Computed values

According to r2SCAN+rVV10, monoclinic MgBaSiSe4 (space group P21/m, No. 11) has a formation energy of -1.3 eV per atom.

At the r2SCAN+rVV10 level, Rb3Ag2CaBr9 (space group P-3m1) shows a formation energy of -1.4 eV per atom.

According to r2SCAN+rVV10, Tl4PaU3S12 (space group Im-3m) has a formation energy of -1.2 eV per atom.

At the r2SCAN+U+rVV10 level, monoclinic Fe2HgBr8 (space group C2/m, No. 12) shows a formation energy of -0.6 eV per atom.

At the DFT (r2SCAN) level, Hf2ZrSnN (space group Cmcm) shows a formation energy of -1.0 eV per atom.

At the DFT (r2SCAN) level, Co5Zn (space group P-62m) shows a formation energy of 0.0 eV per atom.

At the DFT (r2SCAN) level, rhombohedral Ni7La2 (space group R-3m, No. 166) shows a formation energy of -0.3 eV per atom. When Ni7La2 (P63/mmc) is measured, the formation enthalpy is -216 kJ/mol, or -0.249 eV/atom.

According to r2SCAN+rVV10, C7H8CdN4O5S (space group P21) has a formation energy of -0.5 eV per atom.